DFT results

tetragonal Rb2NbCl5F (space group No. 107) was studied in r²SCAN+rVV10, where its V/N equals 26.7 Å^3/atom.